DFT results

Task: estimate the DFT (r2SCAN) result for the polar Pca2₁ phase of ZrO2 with 6.25 cat.% Ba and compensating vacancies on 3.12% of O sites ((001) film with εxx = εyy = +2% in the film plane, one Zr30Ba2O62 SQS supercell, homogeneous reversal via space group Pbcm, O atoms traversing the cation planes) (remark: the same calculation in r2SCAN+rVV10 missed its lab check; real films switch at far lower fields).
Answer: intrinsic coercive field from the path's steepest slope (forward) 15.3 MV/cm and intrinsic coercive field from the path's steepest slope (backward) 15.2 MV/cm

Q: What does r2SCAN+rVV10 give for a free-standing (011) slab of polar orthorhombic (Pca21) ZrO2 with 8 cation layers (c as the polar axis, 1 surface oxygen exchanged one-for-one for NH on each side per 38 Å² cell) (remark: not checked against measurements; it may have no barrier to the lower form; only metastable)?
A: The spacing between cation layers 7 and 8 (counted from the polarization's positive face) is 1.545 Å.

Task: estimate the DFT (r2SCAN) result for In on Hf's site next to Nb on Hf's site in monoclinic HfO2 (space group P21/c) (net spin 1 μB at charge -1 and 2 μB at charge -2, in a metastable form at charge -1) (remark: the pair isn't bound at some charges; the host also self-traps holes; such values missed their lab check).
Answer: emission width at 0 K (hole capture at charge -2) 0.52 eV

Q: What does B3LYP-D4/C-PCM give for the aqueous oxidation of the Ge-H bond of Ge(GeH3)(SiH3)2-H (a cluster model of SiGe) by H2O2 (3 further explicit waters, etchant at 1 mol/L, one-step oxidation) (remark: this method missed its lab check; B3LYP-D4 and ωB97M-V disagree, so the saddle may be misplaced; ωB97M-V's barriers for Ge and SiGe are far above those from measured etch rates)?
A: The Gibbs energy rise at 25 °C (between the two points that set ωB97M-V's barrier) is 115.2 kJ/mol.

Task: estimate the rev-vdW-DF2 result for CH2CH2I adsorbed on Mo(110) precovered with 8.9 Cl per nm² (1.12 nm² cell) (remark: this method missed its lab check on clean surfaces; the layer rearranges into a higher form than its reference, and a lower one may exist; an adsorbed state may be short-lived).
Answer: change in adsorption energy from the clean surface (positive if weaker) 1.46 eV

Task: estimate the LAK on r2SCAN geometries result for an O atom (bonded to 2 Ga and 1 Zn; 2.68 Å from the defect) at interstitial H (charge -1; as a hydroxyl; nearest metals Ga at 2.4 Å, Ga at 2.6 Å, Zn at 2.6 Å, Ga at 2.7 Å and Zn at 2.9 Å) in amorphous oxide of Ga and Zn in the atomic ratio 5:1 (remark: such values missed their lab check; a learned potential made the glass; metals trap two of the electrons; includes a lasting rearrangement of the glass; the sign means little, as η is near 1).
Answer: quadrupole coupling C_Q of ¹⁷O 4.39 MHz

Task: estimate the PBEsol + harmonic transition-state theory on rescaled r2SCAN geometries and vibrations result for one additional C atom incorporated in an amorphous MoN matrix (without quantum tunnelling, averaged across cells) (remark: not checked against measurements; a most stable site has a host atom moved to another place, and a lower one may have been missed; the glass itself settled at a saddle, which makes this unsure; leaves out a cell with no converged saddle; for H in metallic glasses such barriers are mostly above the measured ones; a learned potential made the glass; may be off by several orders of magnitude).
Answer: log10 of the diffusivity in m²/s (25 °C) -57.7, log10 of the diffusivity in m²/s (100 °C) -47.5 and log10 of the diffusivity in m²/s (400 °C) -29.2

Q: What does LAK ΔSCF on r2SCAN geometries give for an O atom (of a hydroxyl; neighbours In at 2.13 Å (which has 6 O), In at 2.24 Å (6 O); H at 0.975 Å; 0.98 Å from the defect) at interstitial H (charge +1; as a hydroxyl; nearest metals In at 2.6 Å, In at 2.6 Å, In at 2.8 Å, Zn at 2.9 Å and Zn at 3.1 Å) in amorphous In-Zn oxide (In:Zn = 1:1) (remark: a learned potential made the glass; without the cell's charged background, about 0.2 eV higher per unit of positive charge)?
A: The core-level O 1s binding-energy shift (relative to its element's mean in the defect-free film) is 1.66 eV.

Task: estimate the HSE06-D3(BJ)//r2SCAN+rVV10 result for the reaction O-H* + SnMe(NMe2)3 → O-Sn(NMe2)3* + CH4 (first ligand exchange) on SiO2(101) (α-cristobalite, 4.9 single silanols/nm²) (computational cell spanning 1.63 nm^2) (remark: r2SCAN+rVV10 missed its lab check on barriers; a barrierless path may exist).
Answer: activation barrier (from the adsorbed state) 1.60 eV, transition-state energy (relative to the separated reactants) 0.18 eV and reverse barrier (from the adsorbed products) 2.02 eV

Q: What does B3LYP-D4/C-PCM give for the first transition state in the aqueous cleavage of the Si-N bond of Si(OH)3-NHSi(OH)3 (a cluster model of silicon nitride) by F⁻ with NH4⁺ (3 further explicit waters, etchant at 1 mol/L, its parts already together, associative path; at this point: Si-F forms)?
A: The Si-N distance (bond to the leaving group) is 1.718 Å, the magnitude of the imaginary frequency is 170 cm-1, the Si-F distance (forming bond) is 2.209 Å and the angle between the forming bond and the bond to the leaving group is 85 degrees.

Q: What does r2SCAN ΔSCF give for the P–La complex (P_Si–La_Hf) in hafnon (hafnium orthosilicate) (charge 0, atom: O with 1 P at 1.55 Å and 2 Hf at 2.20 to 2.30 Å, 1.5 Å from the defect) (remark: such values missed their lab check)?
A: The core-level O 1s binding-energy shift (relative to the perfect crystal) is 1.09 eV, the initial-state part of the O 1s shift (relative to the perfect crystal) is 0.91 eV and the final-state (screening) part of the O 1s shift (relative to the perfect crystal) is 0.18 eV.

Q: What does HSE06 on r2SCAN geometries give for an O atom (bonded to 2 In and 2 Ga; 2.76 Å from the defect) at an O vacancy holding one H (charge +1; as H on metal; the missing O was bonded to 2 In and 2 Ga; nearest metals In at 2.1 Å, Ga at 2.2 Å, Ga at 2.4 Å, In at 2.5 Å and Zn at 2.9 Å) in a-InGaZnO (In:Ga:Zn = 2:3:1) (remark: such values missed their lab check; a learned potential made the glass)?
A: The quadrupole coupling C_Q of ¹⁷O is 2.83 MHz.

Task: estimate the DD-PBE0 on HSE06 geometries result for the In–Fe complex (In_Ga–Fe_Ga) in GaN (gallium(III) nitride) (charge +1, spin 2, about Cs symmetry, nucleus: N with 1 Fe at 1.94 Å and 3 Ga at 1.98 to 1.99 Å, 1.94 Å from the atom with the most spin).
Answer: isotropic ¹⁴N hyperfine coupling a 5.05 MHz, axial ¹⁴N hyperfine coupling b (A∥ = a + 2b) -1.15 MHz, quadrupole coupling eQVzz/h of ¹⁴N 0.75 MHz and net spin on the atom (in its Voronoi cell) 0.103 electrons

Task: estimate the RPBE//r2SCAN+rVV10 result for the ligand transfer F* + AlCl(CH3)2 → CH3* + AlFCl(CH3), which hands CH3 to a top Al atom (originally bonded to 5 F) on 5-coordinate surface site on α-AlF3(01-12) (in-plane supercell area: 1.92 nm2) (remark: not checked against measurements).
Answer: energy of the most strongly bound state found (relative to the separated reactants) -0.52 eV and reaction energy (from the most strongly bound state found to the separated products) 1.46 eV

Task: estimate the DFT (r2SCAN) result for interstitial H near the interface of Al2O3 on In-terminated InAs(001) (0.9 Å into the amorphous Al2O3 from interface 2, the lower cation-terminated (001) face of InAs against Al2O3, bonded to 1 O at charge +1, bonded to 1 Al at charge -1) (remark: one site in one model; shallow levels aren't counted; includes a wider rearrangement of the stack).
Answer: stable charge across the gap of InAs 1 e

Task: estimate the rev-vdW-DF2 result for the surface reaction SiH2Cl2(a) → SiH2Cl(a) + Cl(a) on the Si termination of tetragonal WSi2(112) in the presence of 8.0 preadsorbed Cl atoms per nm² (periodic surface cell of 1.24 square nanometres) (remark: the layer has a lower arrangement that the search missed; the barrier may be too high, as the path starts above the reactants' lowest state; the surface itself rearranges; counts from the reactant's rearranged layer; the top may be too high, as its layer is in a higher form than the reactant's; may include a further rebuilding of the surface).
Answer: Si-Cl distance in the transition state (breaking bond) 2.33 Å, magnitude of the transition state's imaginary frequency (rigid slab) 180 cm-1, net Bader charge on the adsorbate in the transition state -0.24 e and zero-point correction to the forward barrier -0.04 eV

Task: estimate the r2SCAN molecular dynamics result for the recoil ejection of H from the surface of initially bare Si(100), with buckled dimers (p(2×2)), then modified (added HCl: 3.4 per nm²) (kick along the outward normal to the H atom, which has 1 H-Si bond to the surface and lies 0.52 Å below the highest atom, 1.18 nm² cell at 0 K, one trajectory after a recoil of 3.722 eV).
Answer: magnetic moment within the H's atomic spheres (at 2.13 fs) 0.00 μB, magnetic moment within the H's atomic spheres (at 4.94 fs) 0.00 μB, magnetic moment within the H's atomic spheres (at 9.17 fs) 0.33 μB and magnetic moment within the H's atomic spheres (at 15.22 fs) 0.36 μB

Task: estimate the r2SCAN+rVV10 result for a Gd atom occupying a Mo lattice site (Gd_Mo) in 3R-molybdenum(IV) sulfide (space group No. 160).
Answer: unpaired electrons outside 4f shells (charge -1) 0.0, unpaired electrons outside 4f shells (charge -2) 1 and unpaired electrons outside 4f shells (charge -3) 0.0

Task: estimate the rev-vdW-DF2 result for AlH3(N(CH3)3) adsorbed on Ru(0001) precovered with 3.1 Me-amd per nm² (1.59 nm² cell, Me-amd: N,N'-dimethylacetamidinate) (remark: a rough estimate, and no saddle).
Answer: energy to press the molecule through the layer, relative to the gas 0.10 eV

Q: What does r2SCAN+rVV10 on rev-vdW-DF2 geometries give for an ordered monolayer of the amine C4H11N (R-NH2 → RNH2*, R = butyl) on clean RuAl(110) (remark: not checked against measurements; r2SCAN+rVV10's magnetism here may be an artefact; a small difference, which magnifies errors)?
A: The reaction energy per added molecule (on going from 3.19 to 3.99 per nm², negative if favourable) is -1.1 eV and the reaction energy per added molecule (on going from 3.99 to 5.32 per nm², negative if favourable) is -0.8 eV.

Q: What does transition-state theory on PBEsol give for a single Bi adatom on monolayer 1T-ZrS2 (remark: the same calculation in r2SCAN+rVV10 missed its lab check on barriers; the prefactor is assumed, and may be tenfold off)?
A: The rate per path of hopping in the easiest direction (25 °C) is 650000 s⁻¹, the rate per path of hopping in the easiest direction (100 °C) is 2.1e+07 s⁻¹, the rate per path of hopping in the easiest direction (250 °C) is 1.1e+09 s⁻¹ and the rate per path of hopping in the easiest direction (400 °C) is 1.1e+10 s⁻¹.

Q: What does hybrid DFT (HSE06) give for Re on Ga's site in beta-Ga2O3 (space group C2/m) (charge +3, spin 1/2, on the Ga site with 6 O at a mean 2.00 Å, about Cs symmetry, nucleus: Re with 6 O at 1.86 to 2.02 Å, part of the defect and with the most spin)?
A: The net spin on the atom (in its Voronoi cell) is 0.746 electrons, the net s spin on the atom (in its PAW sphere) is 0.009 electrons, the net p spin on the atom (in its PAW sphere) is 0.007 electrons and the net d spin on the atom (in its PAW sphere) is 0.778 electrons.

Q: What does PBEsol on r2SCAN geometries give for interstitial Mg (Mg_i) in hexagonal NbB2 (niobium diboride) (space group No. 191) (remark: not checked against measurements; it pushes an atom of B off its site)?
A: The solution energy (against bulk Mg) is 9.83 eV.

Task: estimate the DD-PBE0 on HSE06 geometries result for technetium on the gallium site in monoclinic ZnGaInO$_4$ (space group P2/m) (Ga and Zn ordered in rows, charge +1, spin 3/2, about Cs symmetry, nucleus: In with 6 O at 2.13 to 2.23 Å, 3.66 Å from the atom with the most spin, mean of 2 alike) (remark: the isotropic part lacks core polarization).
Answer: isotropic ¹¹⁵In hyperfine coupling a 19.0 MHz and axial ¹¹⁵In hyperfine coupling b (A∥ = a + 2b) 1.33 MHz

Task: estimate the ωB97X-D3(BJ) result for gaseous Hf(PH2)I3.
Answer: dipole moment 0.40 D

Task: estimate the r2SCAN+rVV10 on r2SCAN geometries result for an Mg atom dissolved interstitially in amorphous CaMgSi2O6 (total charge +2, EF halfway between the band edges, sample mean over cells with the metal at each cell's lowest-energy site) (remark: not checked against measurements; a learned potential made the glass).
Answer: solution energy (against bulk Mg) -2.81 eV and solution energy (against a free Mg atom) -4.62 eV

Q: What does DD-RSH-CAM give for a P atom occupying an O lattice site (P_O) in rhombohedral barium titanium oxide (remark: this charge state isn't settled)?
A: The distance from the P atom to its nearest neighbour, O (charge +7) is 1.51 Å, the displacement of the P atom from the lattice site (charge +7) is 1.04 Å, the distance from the P atom to its nearest neighbour, O (charge +5) is 1.53 Å, the displacement of the P atom from the lattice site (charge +5) is 1.51 Å, the distance from the P atom to its nearest neighbour, O (charge +3) is 1.61 Å and the displacement of the P atom from the lattice site (charge +3) is 1.27 Å.

Q: What does r2SCAN+rVV10 give for the reaction Si-O + CH3OH → Si-OCH3 + H-O of one molecule with one Si-O bond in Si22C22O33H66 model of organosilicate glass (SiCOH) with a methyl-to-silicon ratio of 1 (one representative site, d(Si–O) = 1.63 Å, ∠Si–O–Si = 148°, attacked Si bound to 3 O + 1 C, leaving O to 2 Si) (remark: not checked against measurements; the glass is a bond-switching model)?
A: The energy of the molecule beside the bond before it reacts (relative to the free gas and the empty glass) is -0.38 eV.

Task: estimate the PBEsol ΔSCF on r2SCAN+rVV10 geometries result for a surface Pt atom (bonded to 9 Pt, and to O of the adsorbate; 0.1 Å above the adsorbate-free surface's top heavy atom; one of 3 alike) beside reacted N2O (split into N2 (on Pt) and O (on Pt)) on bare (111)-oriented platinum surface (adsorption density 0.94 nm⁻²) (remark: other products may be lower).
Answer: core-level Pt 4f7/2 binding energy (from the Fermi level, calibrated to one measured line) 71.15 eV and core-level Pt 4f7/2 binding-energy shift (relative to the substrate's own line) 0.09 eV

Q: What does r2SCAN+rVV10 give for polar orthorhombic (Pca21) Hf0.5Zr0.5O2 with Sn on 6.25% of the cation sites ((111) film, -2% biaxial strain, Hf15Zr15Sn2O64 SQS cell, homogeneous polarization switching via the tetragonal phase)?
A: The mean travel of the anions relative to the cations is 0.594 Å and the effective charge of an anion over its travel is -1.96 e.

Q: What does HSE06 on r2SCAN geometries give for an O atom (bonded to 3 In; 3.62 Å from the defect) at interstitial H (charge -1; as a hydroxyl; nearest metals In at 2.6 Å, Ga at 2.7 Å, In at 2.8 Å, Ga at 2.8 Å and In at 2.8 Å) in a-InGaZnO (In:Ga:Zn = 2:2:1) (remark: such values missed their lab check; a learned potential made the glass; metals trap two of the electrons, and in HSE06 such forms are almost never as stable as charge +1; includes a lasting rearrangement of the glass)?
A: The quadrupole coupling C_Q of ¹⁷O is 5.55 MHz.

Q: What does r2SCAN on HSE06 geometries give for a Cr atom occupying a Ti lattice site (Cr_Ti) in rutile titania (charge -1, spin 3/2, about D2h symmetry, nucleus: Cr with 6 O at 1.98 to 2.00 Å, part of the defect and with the most spin) (remark: not checked against measurements)?
A: The quadrupole coupling eQVzz/h of ⁵³Cr is -2.99 MHz.